tetragonal intermetallic Y2NiAu3Al4 (P-4m2) was studied in DFT (r2SCAN), where its density of states at the Fermi level with spin-orbit coupling equals 0.47 per eV per atom.

tetragonal intermetallic LaHf2Rh2 (I4/mmm) was studied in DFT (r2SCAN), where its avg. Bader vol. (La) equals 23.7 Å3, its avg. Bader vol. (Hf) equals 16.3 Å3 and its avg. Bader vol. (Rh) equals 27.6 Å3.